DFT results

Li6CdIn (Amm2)
functional: DFT-r2SCAN
interband contribution to ε2 at 3 eV: 5.4
interband contribution to ε2 at 5 eV: 3.0

Ba4PtSi3 (Pmm2)
functional: DFT-r2SCAN
interband contribution to ε2 at 3 eV: 12
interband contribution to ε2 at 5 eV: 5.7

Ti2ZnIn (I4/mmm)
functional: DFT-r2SCAN
interband contribution to ε2 at 0.5 eV: 22
interband contribution to ε2 at 0.75 eV: 24
interband contribution to ε2 at 1 eV: 28
interband contribution to ε2 at 1.25 eV: 29
interband contribution to ε2 at 1.5 eV: 24
interband contribution to ε2 at 2 eV: 18

CaRhAs2 (P4/nmm)
functional: DFT-r2SCAN
interband contribution to ε2 at 3 eV: 7.4
interband contribution to ε2 at 5 eV: 5.2

Y4RhTe2S (P2/m)
functional: r²SCAN+rVV10
interband contribution to ε2 at 0.5 eV: 35
interband contribution to ε2 at 0.75 eV: 23
interband contribution to ε2 at 1 eV: 9.6
interband contribution to ε2 at 1.25 eV: 5.6
interband contribution to ε2 at 1.5 eV: 3.8
interband contribution to ε2 at 2 eV: 5.8

Sc2Pd2Zn3 (C2/m)
functional: DFT-r2SCAN
interband contribution to ε2 at 0.5 eV: 80
interband contribution to ε2 at 0.75 eV: 52
interband contribution to ε2 at 1 eV: 38
interband contribution to ε2 at 1.25 eV: 30
interband contribution to ε2 at 1.5 eV: 20
interband contribution to ε2 at 2 eV: 14

Ta2VIr (P42/mmc)
functional: DFT-r2SCAN
interband contribution to ε2 at 0.5 eV: 89
interband contribution to ε2 at 0.75 eV: 69
interband contribution to ε2 at 1 eV: 57
interband contribution to ε2 at 1.25 eV: 38
interband contribution to ε2 at 1.5 eV: 40
interband contribution to ε2 at 2 eV: 40

La2MgPt3Ge4 (P-4m2)
functional: DFT-r2SCAN
interband contribution to ε2 at 0.5 eV: 42
interband contribution to ε2 at 0.75 eV: 29
interband contribution to ε2 at 1 eV: 22
interband contribution to ε2 at 1.25 eV: 16
interband contribution to ε2 at 1.5 eV: 15
interband contribution to ε2 at 2 eV: 12

CoPt2 (I4/mmm)
functional: DFT-r2SCAN
interband contribution to ε2 at 0.5 eV: 73
interband contribution to ε2 at 0.75 eV: 67
interband contribution to ε2 at 1 eV: 49
interband contribution to ε2 at 1.25 eV: 47
interband contribution to ε2 at 1.5 eV: 36
interband contribution to ε2 at 2 eV: 23

Y4C5 (Pbam)
functional: DFT-r2SCAN
interband contribution to ε2 at 3 eV: 6.1
interband contribution to ε2 at 5 eV: 5.6

Pt2AuIn4 (R-3m)
functional: DFT-r2SCAN
interband contribution to ε2 at 3 eV: 14
interband contribution to ε2 at 5 eV: 4.8

Zr4GaPN2 (P-6m2)
functional: DFT-r2SCAN
interband contribution to ε2 at 0.5 eV: 52
interband contribution to ε2 at 0.75 eV: 43
interband contribution to ε2 at 1 eV: 36
interband contribution to ε2 at 1.25 eV: 30
interband contribution to ε2 at 1.5 eV: 26
interband contribution to ε2 at 2 eV: 20

SrNiSn (P4/nmm)
functional: DFT-r2SCAN
interband contribution to ε2 at 3 eV: 6.4
interband contribution to ε2 at 5 eV: 5.4

Ra3In2Bi4 (C2/m)
functional: r²SCAN+rVV10
interband contribution to ε2 at 3 eV: 15
interband contribution to ε2 at 5 eV: 6.3

MnCoSi (P-62m)
functional: DFT-r2SCAN
interband contribution to ε2 at 3 eV: 17
interband contribution to ε2 at 5 eV: 7.0

La2Pt (Pnma)
functional: DFT-r2SCAN
interband contribution to ε2 at 0.5 eV: 82
interband contribution to ε2 at 0.75 eV: 55
interband contribution to ε2 at 1 eV: 27
interband contribution to ε2 at 1.25 eV: 26
interband contribution to ε2 at 1.5 eV: 28
interband contribution to ε2 at 2 eV: 18

Ba3Ag4Al4 (I-43m)
functional: DFT-r2SCAN
interband contribution to ε2 at 0.5 eV: 38
interband contribution to ε2 at 0.75 eV: 40
interband contribution to ε2 at 1 eV: 39
interband contribution to ε2 at 1.25 eV: 25
interband contribution to ε2 at 1.5 eV: 22
interband contribution to ε2 at 2 eV: 18

LaAu7Zn5 (Imm2)
functional: DFT-r2SCAN
interband contribution to ε2 at 0.5 eV: 121
interband contribution to ε2 at 0.75 eV: 88
interband contribution to ε2 at 1 eV: 52
interband contribution to ε2 at 1.25 eV: 40
interband contribution to ε2 at 1.5 eV: 30
interband contribution to ε2 at 2 eV: 18

Cu5Au4Al (P-1)
functional: DFT-r2SCAN
interband contribution to ε2 at 0.5 eV: 110
interband contribution to ε2 at 0.75 eV: 45
interband contribution to ε2 at 1 eV: 17
interband contribution to ε2 at 1.25 eV: 8.6
interband contribution to ε2 at 1.5 eV: 5.2
interband contribution to ε2 at 2 eV: 5.3

Ca3CuAl3 (C2/m)
functional: DFT-r2SCAN
interband contribution to ε2 at 3 eV: 5.6
interband contribution to ε2 at 5 eV: 4.5

Y2InAl2 (P4/mbm)
functional: DFT-r2SCAN
interband contribution to ε2 at 3 eV: 14
interband contribution to ε2 at 5 eV: 7.5

MgTa2Ru5B2 (P4/mbm)
functional: DFT-r2SCAN
interband contribution to ε2 at 3 eV: 23
interband contribution to ε2 at 5 eV: 12

Sc4Ni3Pt2 (C2/m)
functional: DFT-r2SCAN
interband contribution to ε2 at 0.5 eV: 81
interband contribution to ε2 at 0.75 eV: 46
interband contribution to ε2 at 1 eV: 27
interband contribution to ε2 at 1.25 eV: 20
interband contribution to ε2 at 1.5 eV: 18
interband contribution to ε2 at 2 eV: 15

Hf2Mn (P-3m1)
functional: DFT-r2SCAN
interband contribution to ε2 at 3 eV: 15
interband contribution to ε2 at 5 eV: 9.9

Pd3Ge (Cmcm)
functional: DFT-r2SCAN
interband contribution to ε2 at 0.5 eV: 43
interband contribution to ε2 at 0.75 eV: 32
interband contribution to ε2 at 1 eV: 32
interband contribution to ε2 at 1.25 eV: 29
interband contribution to ε2 at 1.5 eV: 22
interband contribution to ε2 at 2 eV: 15

Sc2CoZn (Fm-3m)
functional: DFT-r2SCAN
interband contribution to ε2 at 0.5 eV: 45
interband contribution to ε2 at 0.75 eV: 23
interband contribution to ε2 at 1 eV: 15
interband contribution to ε2 at 1.25 eV: 12
interband contribution to ε2 at 1.5 eV: 8.7
interband contribution to ε2 at 2 eV: 18

Ir6Sn5B2 (P-62m)
functional: DFT-r2SCAN
interband contribution to ε2 at 3 eV: 13
interband contribution to ε2 at 5 eV: 12

Th3Au4 (R-3)
functional: DFT-r2SCAN
interband contribution to ε2 at 0.5 eV: 105
interband contribution to ε2 at 0.75 eV: 71
interband contribution to ε2 at 1 eV: 48
interband contribution to ε2 at 1.25 eV: 38
interband contribution to ε2 at 1.5 eV: 28
interband contribution to ε2 at 2 eV: 17

HfTi2Pd2 (I4/mmm)
functional: DFT-r2SCAN
interband contribution to ε2 at 0.5 eV: 87
interband contribution to ε2 at 0.75 eV: 60
interband contribution to ε2 at 1 eV: 42
interband contribution to ε2 at 1.25 eV: 32
interband contribution to ε2 at 1.5 eV: 32
interband contribution to ε2 at 2 eV: 24

CaScPd2As2 (P63/mmc)
functional: DFT-r2SCAN
interband contribution to ε2 at 0.5 eV: 18
interband contribution to ε2 at 0.75 eV: 8.0
interband contribution to ε2 at 1 eV: 7.6
interband contribution to ε2 at 1.25 eV: 6.9
interband contribution to ε2 at 1.5 eV: 8.4
interband contribution to ε2 at 2 eV: 9.8

LaRhBi2 (I4/mmm)
functional: r²SCAN+rVV10
interband contribution to ε2 at 0.5 eV: 76
interband contribution to ε2 at 0.75 eV: 54
interband contribution to ε2 at 1 eV: 34
interband contribution to ε2 at 1.25 eV: 23
interband contribution to ε2 at 1.5 eV: 18
interband contribution to ε2 at 2 eV: 13

SrAg2Al2 (P4/nmm)
functional: DFT-r2SCAN
interband contribution to ε2 at 3 eV: 4.4
interband contribution to ε2 at 5 eV: 4.2